Computed values

When La₅CeTh₉ (#156) is calculated with r2SCAN+rVV10, the E_f is 0.03 eV per atom.
When Mn₅O₈ (#212) is calculated with r2SCAN+U, the density ρ is 4.63 g cm⁻³ and the E_hull (compound itself excluded from the hull) is 45 meV atom⁻¹. Measurements on Mn5O8 (phase not stated) find a density of 4.85 g/cm³ (293 K).
When BiNbSe₄ (#14) is calculated with r2SCAN+rVV10, the magnetic moment is 0.00 Bohr magnetons per atom.
We ran r²SCAN on LiBe4N3 (R-3m) and found that its magnetic moment is 0.00 Bohr magnetons per atom.
We ran r²SCAN on SrCuIn5 (I4/mmm) and found that its E_f is -0.29 eV per atom.
We ran r²SCAN on BaGeO₂ (#2) and found that its density ρ is 5.44 g cm⁻³.
We ran HSE on K₃Mn₄Ta₃O₁₇ (#156) and found that its theoretical minimum direct band gap is 2.87 eV.
When MnFe₂O₄ (#74) is calculated with r2SCAN+U, the magnetic moment is 0.71 Bohr magnetons per atom. When MnFe2O4 (spinel, Fd-3m) is measured, the saturation moment per atom is 0.657 μB (0 K).
When NiGaF₅ (#71) is calculated with r2SCAN+U, the magnetic moment is 0.00 Bohr magnetons per atom.
When Co₂GeS₄ (#121) is calculated with HSE, the theoretical bandgap is 2.86 eV.
We ran r²SCAN on Zr₃Cu₅ (#42) and found that its E_f is -0.11 eV per atom.
When Co₆RhPt (#225) is calculated with r²SCAN, the incompressibility is 211 GPa.
When Y₂MgSnO₆ (#14) is calculated with r²SCAN, the density ρ is 5.80 g cm⁻³, the E_hull (compound itself excluded from the hull) is 26 meV atom⁻¹ and the cohesion energy is 6.13 eV per atom.
We ran r²SCAN on RbBeSb (#62) and found that its magnetic moment is 0.00 Bohr magnetons per atom.
When Ba₂Sb₂Te₃ (#166) is calculated with rev-vdW-DF2, the density ρ is 4.95 g cm⁻³, the E_hull (compound itself excluded from the hull) is 137 meV atom⁻¹ and the DOS(E_F) is 0.00 per eV per atom.
We ran QSGW with the vertex on Al₂(N₃)₃N (#166) and found that its vertex-corrected QSGW band gap is 5.47 eV and its vertex-corrected QSGW direct band gap is 5.47 eV.
We ran r2SCAN+rVV10 on LiGeSe (#15) and found that its incompressibility is 34 GPa.
We ran r²SCAN on a (110) slab of Ba₂BiInO₆ (#225) and found that its specific surface energy is 1.20 J/m^2.
We ran r²SCAN on Ge3N4 (P31c) and found that its magnetic moment is 0.00 Bohr magnetons per atom.
When AlCr₇O₁₂ (#143) (transition: Curie) is calculated with r2SCAN+U fit to orders, Monte Carlo, the T_C (energy-mapping method) is 230 K.
We ran r2SCAN+rVV10 on AuSb₄P₅ (#2) and found that its magnetic moment is 0.00 Bohr magnetons per atom.
When Zn2SnSb2Te (P3m1) is calculated with r2SCAN with spin-orbit coupling, the r2SCAN+SOC band gap is 0.00 eV.
We ran GGA-PBEsol on Ti₄CrFeC₄H₂ (#99) and found that its density ρ is 5.37 g cm⁻³, its E_hull (compound itself excluded from the hull) is 78 meV atom⁻¹ and its DOS(E_F) is 0.28 per eV per atom.
We ran r2SCAN+rVV10 on Na₂CdTe₂ (#72) and found that its rigidity modulus is 9 GPa and its Young modulus is 24 GPa.
When AuSe₂ (#205) (spin polarization neglected) is calculated with optB86b-vdW, the E_f is 0.06 eV per atom.
When LaTi₄Pd₂ (#129) is calculated with a learned potential, harmonic, on a structure that the potential relaxed and DFT didn't, the lowest zone-center optical phonon frequency (MLIP, imaginary shown as negative) is 49 1/cm, the ML-potential frequency of the top Gamma-point phonon excluding the LO shift is 296 1/cm, the lowest cell-doubling zone-boundary phonon frequency (MLIP, imaginary modes shown as negative) is 17 1/cm, the frequency of the most unstable phonon mode with a machine-learned interatomic potential (negative, or 0 if all modes are stable) is 0 1/cm, the highest phonon frequency from a machine-learned interatomic potential is 304 1/cm and the first moment of the normalised phonon DOS from a machine-learned potential is 165 1/cm.
When In8As7P (F-43m) is calculated with r²SCAN, the ε_∞ (r2SCAN) is 12.81.
We ran r²SCAN on Ba₂MoO₄ (#139) and found that its cell volume per atom is 15.7 Å³/atom.
When HfSn2O6 (Pbcn) is calculated with r2SCAN+rVV10, the E_f is -2.56 eV per atom.
When AgGeSb2 (Pm) is calculated with r2SCAN+rVV10, the E_f is 0.06 eV per atom.
When Ti4Cr2AlSn (I-42d) is calculated with r²SCAN, the E_f is -0.28 eV per atom.
We ran r²SCAN on the (114) surface of PaMn2Ga2 (I4/mmm) and found that its specific surface energy is 2.04 J/m^2.